Simulation summary

Q: What does LAK give for cubic silver sulfide AgS₂ in Pa3̄?
A: The density of states within about 0.4 eV of the Fermi level is 0.464 states/eV per atom.

Q: What does SOGGA give for hexagonal titanium tantalum aluminum carbide Ti₆TaAlC₄ in P6̄m2?
A: The density of states within about 0.4 eV of the Fermi level is 0.462 states/eV per atom.